- Lu2ScCuO6 [#2]: MACE-MPA-0+D3(BJ) (machine-learned potential) Voigt–Reuss–Hill shear modulus 76.09 GPa, VRH-averaged elastic modulus E 199.1 GPa, largest normal-mode wavenumber at the simulation cell's Brillouin-zone center 639.2 1/cm, alloy formation enthalpy from the P-1 parent compounds Lu3CuO6 and Sc3CuO6 -3.354 meV per atom, Poisson's ratio (Hill) 0.308, polycrystalline longitudinal sound velocity 5.918 km s⁻¹
- BeZn3Se4 [#215]: AM05+U Voigt–Reuss–Hill shear modulus 33.99 GPa, VRH-averaged elastic modulus E 87.01 GPa, C11 95.99 GPa, C12 50.94 GPa, C44 44.78 GPa, Poisson's ratio (Hill) 0.280
- Sc4RhPd2Ag [R-3m]: SevenNet-0 (machine-learned potential) Voigt–Reuss–Hill shear modulus 9.71 GPa, VRH-averaged elastic modulus E 28.24 GPa, C11 127.2 GPa, C12 100.9 GPa, C13 87.95 GPa, C33 114.7 GPa
- Ni5Ag3 [#65]: PET-OMat-S (machine-learned potential) Voigt–Reuss–Hill shear modulus 52.11 GPa, VRH-averaged elastic modulus E 139.8 GPa, Poisson's ratio (Hill) 0.341, polycrystalline longitudinal sound velocity 4.732 km s⁻¹, isotropic aggregate VS 2.325 km s⁻¹, Debye temperature (elastic) 328.2 K
- Hf4Co2Ni2SiGe7 [#8]: SevenNet-l3i5 (machine-learned potential) Voigt–Reuss–Hill shear modulus 19.84 GPa, VRH-averaged elastic modulus E 56.31 GPa, largest normal-mode wavenumber at the simulation cell's Brillouin-zone center 395.4 1/cm, alloy formation enthalpy from the Pm parent compounds Hf2CoNiSi4 and Hf2CoNiGe4 1.834 meV per atom, Poisson's ratio (Hill) 0.419, polycrystalline longitudinal sound velocity 3.809 km s⁻¹
- Ba2Pd2Se3S [#6]: PBEsol Voigt–Reuss–Hill shear modulus 17.23 GPa, VRH-averaged elastic modulus E 45.30 GPa, largest normal-mode wavenumber at the simulation cell's Brillouin-zone center 308.6 1/cm, alloy formation enthalpy from the Cmcm parent compounds BaPdS2 and BaPdSe2 4.735 meV per atom, Poisson's ratio (Hill) 0.315, polycrystalline longitudinal sound velocity 3.295 km s⁻¹
- Mg3Y3CuGe2 [#189]: PET-MAD-S 1.6 (machine-learned potential) Voigt–Reuss–Hill shear modulus 50.15 GPa, VRH-averaged elastic modulus E 119.8 GPa, C11 123.8 GPa, C12 22.75 GPa, C13 46.05 GPa, C33 110.3 GPa
- Ti2CoNiSi2 [#26]: PET-OMat-S (machine-learned potential) Voigt–Reuss–Hill shear modulus 92.25 GPa, VRH-averaged elastic modulus E 234.2 GPa, largest normal-mode wavenumber at the simulation cell's Brillouin-zone center 425.9 1/cm, alloy formation enthalpy from the Pnma parent compounds TiCoSi and TiNiSi 5.927 meV per atom, Poisson's ratio (Hill) 0.270, polycrystalline longitudinal sound velocity 7.169 km s⁻¹
- ZnGa2SeTe3 [#1]: PET-OMat-S (machine-learned potential) Voigt–Reuss–Hill shear modulus 19.85 GPa, VRH-averaged elastic modulus E 48.93 GPa, largest normal-mode wavenumber at the simulation cell's Brillouin-zone center 214.8 1/cm, Poisson's ratio (Hill) 0.232, polycrystalline longitudinal sound velocity 3.289 km s⁻¹, isotropic aggregate VS 1.943 km s⁻¹
- Cd2HgZn3Te6 [#157]: Stillinger-Weber (force field) Voigt–Reuss–Hill shear modulus 19.26 GPa, VRH-averaged elastic modulus E 51.02 GPa, largest normal-mode wavenumber at the simulation cell's Brillouin-zone center 265.5 1/cm, alloy formation enthalpy from the P3m1 parent compounds CdZnTe2 and HgZnTe2 -0.031 meV per atom, Poisson's ratio (Hill) 0.324, polycrystalline longitudinal sound velocity 3.456 km s⁻¹
- Al6SO2Se6 [#44]: MACE-MPA-0 (machine-learned potential) Voigt–Reuss–Hill shear modulus 22.07 GPa, VRH-averaged elastic modulus E 53.64 GPa, largest normal-mode wavenumber at the simulation cell's Brillouin-zone center 939.0 1/cm, alloy formation enthalpy from the Imm2 parent compounds Al2SSe2 and Al2OSe2 -0.130 meV per atom, Poisson's ratio (Hill) 0.215, polycrystalline longitudinal sound velocity 4.346 km s⁻¹
- CuBiO3 [#62]: MACE-MPA-0 (machine-learned potential) Voigt–Reuss–Hill shear modulus 37.99 GPa, VRH-averaged elastic modulus E 97.67 GPa, Poisson's ratio (Hill) 0.285, polycrystalline longitudinal sound velocity 3.950 km s⁻¹, isotropic aggregate VS 2.165 km s⁻¹, Debye temperature (elastic) 304.6 K